First-principles data

Q: What does WC give for Ta2NbSi (space group Ama2)?
A: The volume is 16.4 Å³ per atom.

Task: estimate the DFT-r2SCAN result for Ru₃WSi₂ (space group P4/mmm, tetragonal).
Answer: volume 13.1 Å³ per atom